Calculated properties

Compound & Space group & Case & Theory & Volume [Å³ per atom] \\
\hline
Sr$_{3}$SeTe$_{2}$ & Immm, orthorhombic & - & PBEsol & 34 \\
VZrBr$_{6}$ & P$\bar{3}$1m, trigonal & at p = 1.5 GPa & SevenNet-l3i5+D3(BJ) (machine-learned potential) & 27 \\